Calculated properties

With r²SCAN disordered spins, we obtain for HfFe6Ge6 [P6/mmm] (transition: Néel) a mean-field Néel temperature from disordered spins of 1867 K.